cubic Y2O3 [Ia-3], F on O's site next to N on O's site, charge -1, spin 1/2, about C1 symmetry, nucleus: Y with 5 O at 2.23 to 2.36 Å and 1 F at 2.32 Å, with the most spin by HSE06 (remark: hardly checked against measurements for such a metal; this charge is never the stable one; the orbital term is left out, and may be large; the isotropic part lacks core polarization) -> isotropic part of the ⁸⁹Y hyperfine tensor -33.6 MHz, ⁸⁹Y dipolar hyperfine coupling constant T (A∥ = A$_{iso}$ + 2T) -3.25 MHz